DFT results

Si5CGe4 (R3m); DFT-PBEsol; lattice parameter a 3.765 Å; unit-cell parameter c 46.38 Å; volumetric mass density 3.876 g/cc; average distance from each atom to its closest neighbor 2.243 Å; minimum nearest-neighbour distance 1.897 Å
(100)-oriented Cd2ZnS2Se surface (Imm2), 4.1 Å thick; DFT-PBEsol; surface energy γ 0.34 J m⁻²
MoVS2Te2 (P3m1), neutral Te vacancy (next to 3 Mo), 24-atom cell; PBE+D3(BJ); electronic density of states near the Fermi level (within about 0.4 eV) 0.464 states/eV per atom; degree of spin polarisation around E_F -17.01 %; total spin magnetic moment of the cell 3.061 μ_B; largest atomic spin magnetic moment 0.617 μ_B
(11-20)-oriented In3P2As surface (P3m1), 4.2 Å thick; DFT (LDA); EA 3.87 eV
ordered Ga0.5Al0.5N, film with its surfaces parallel to the (100) planes, film thickness ca. 10 Å, Miller–Bravais indices {11-20} in the hexagonal parent, Sc substitution at the outermost Al positions; DFT-PBE; ionization energy 4.44 eV
(11-20)-oriented FeCoNi surface (P3m1), 5.0 Å thick; DFT-PBE; work function 4.31 eV
SrNi2Ge2 (I4/mmm); DFT-PBE (remark: doubtful: it includes the strain energy of another functional's geometry); heat of formation -0.44 eV atom⁻¹
(110)-oriented chalcopyrite magnesium silicon phosphide surface, 16.2 Å thick; HSE06@PBE; EA 4.04 eV
(110)-oriented calcium sulfate surface (F-43m), 9.0 Å thick; DFT-PBE (remark: doubtful: it includes the strain energy of another functional's geometry); surface energy γ 0.38 J m⁻²
(010)-oriented ordered Zr0.5Ti0.5Si surface (Pmc21), 5.2 Å thick; DFT-PBE; work function 3.92 eV
(110)-oriented Heusler TiCo2Mn surface (Fm-3m), 8.3 Å thick; DFT-r2SCAN (remark: doubtful); net magnetic moment μ 1.21 μ_B/atom
chalcopyrite zinc tin arsenide; optB86b-vdW (remark: doubtful: it includes the strain energy of another functional's geometry); heat of formation -0.15 eV atom⁻¹ [measured: formation enthalpy = -58.6 kJ/mol, or -0.152 eV/atom]